At the ωB97X-D3(BJ) level, the entrance-channel complex of the gas-phase Ni(C₂H₅)Cl + Zn(C₂H₅)₂ → Ni(C₂H₅)₂ + Zn(C₂H₅)Cl exchange reaction (multiplicity = 1) shows a Ni-H Mayer bond order (longer additional bond between the two reactants) of 0.13 and a total Hirshfeld charge on the first reactant's atoms of 0.05 e.
According to harmonic transition-state theory on rev-vdW-DF2, C–O bond scission in CO* to give C* and O* on Mo(110) at a precoverage of 10.7 F/nm² (simulation cell of 1.12 nm² in the surface plane) (remark: this method missed its lab check on clean surfaces' barriers; the layer has a lower arrangement that the search missed; any barrier to entering the layer is left out) has a log10 of the reaction probability per collision from the gas (300 °C, if the layer doesn't block it) of -0.3.